Formula  Space group  Theory  Elastic shear modulus [GPa]  Elastic modulus (E) [GPa]
AlNbTiC  P3̄m1  DFT-r2SCAN  124  297
Lu2Co2Al  Immm  DFT-r2SCAN  40  105